First-principles data

Ca4Rh5P5 (Cmcm, No. 63) by r2SCAN+rVV10 → E_f -1.07 eV per atom
B2 RhIn by DFT (r2SCAN) → E_f -0.52 eV per atom
Cu2CdSnTe2S2 (C2, No. 5) by hybrid DFT (HSE06) → E_f -0.42 eV per atom
1T-ZrS2 by optB86b-vdW → E_f -1.64 eV per atom; vs experiment: formation enthalpy -1.9948 eV/atom (α, 298 K)
Nd3PS2 (Immm, No. 71) by DFT (r2SCAN) → E_f -2.19 eV per atom
Sb3OSe3 (P63/m, No. 176) by r2SCAN+rVV10 → E_f -0.41 eV per atom
Cs2TcF6 (P-3m1) by DFT (r2SCAN) → E_f -2.89 eV per atom
HoTiFe8Co3 (Imm2, No. 44) by DFT (r2SCAN) → E_f -0.07 eV per atom
Li4SrP2 (R-3m, No. 166) by DFT (r2SCAN) → E_f -0.96 eV per atom
Bi2MgSnO6 (P21/c) by DFT (r2SCAN) → E_f -1.77 eV per atom
CuMg2AlTe4 (I-42m) by DFT (r2SCAN) → E_f -0.72 eV per atom
Tm2Te5 (Cmcm, No. 63) by r2SCAN+rVV10 → E_f -1.12 eV per atom
Y2CS (R-3m, No. 166) by r2SCANh → E_f -1.56 eV per atom
LiNiVO4 (Imma) by r2SCAN+U → E_f -2.13 eV per atom
MgZnSn2Sb4 (I-4) by r2SCAN+rVV10 → E_f -0.13 eV per atom
HfSnO4 (Cmmm, No. 65) by DFT (r2SCAN) → E_f -2.84 eV per atom
Ti4C3N (R-3m, No. 166) by DFT (r2SCAN) → E_f -1.25 eV per atom
TiAuGa2 (P4/mmm) by DFT (r2SCAN) → E_f -0.42 eV per atom
LuTaC2 (R-3m, No. 166) by DFT-PBEsol → E_f -0.68 eV per atom
HfSiAs (P4/nmm, No. 129) by DFT (r2SCAN) → E_f -0.75 eV per atom
Zr5InPb3 (P63/mcm, No. 193) by DFT (r2SCAN) → E_f -0.41 eV per atom
In4AsP3 (P-43m, No. 215) by r2SCAN+rVV10 → E_f -0.35 eV per atom
Co2VAl (Fm-3m, No. 225) by DFT (r2SCAN) → E_f -0.44 eV per atom
Rb2BaNb2O7 (Fmm2, No. 42) by DFT (r2SCAN) → E_f -2.86 eV per atom
GdO(NO3) (Aem2, No. 39) by hybrid DFT (HSE06) → E_f -1.67 eV per atom
SiSe (C2/m, No. 12) by DFT (r2SCAN) → E_f -0.30 eV per atom
Y2Co2I (P63/mmc, No. 194) by DFT (r2SCAN) → E_f -0.59 eV per atom
Zn4Te3S (P-43m, No. 215) by r2SCAN+rVV10 → E_f -0.60 eV per atom
Sc2Cu3Si (P63/mmc) by DFT (r2SCAN) → E_f -0.46 eV per atom
Hf2Nb2C3 (R-3m, No. 166) by DFT (r2SCAN) → E_f -0.86 eV per atom
Y2Cu2Se (R-3m, No. 166) by hybrid DFT (HSE06) → E_f -0.90 eV per atom
Ca3Pr3Si4 (Amm2, No. 38) by DFT (r2SCAN) → E_f -0.67 eV per atom